First-principles data

Formula & Space group & Case & Theory & Remark & Quadrupole coupling eQVzz/h of ²⁷Al [MHz] & Net spin on the atom (in its Voronoi cell) [electrons] \\
\hline
wurtzite AlN & P63mc & Ga on Al's site next to O on N's site, charge 0, spin 1/2, about Cs symmetry, nucleus: Al with 4 N at 1.89 to 1.90 Å, 5.34 Å from the atom with the most spin, mean of 2 alike & DD-PBE0 on HSE06 geometries & this charge is never the stable one & 1.46 & 0.003 \\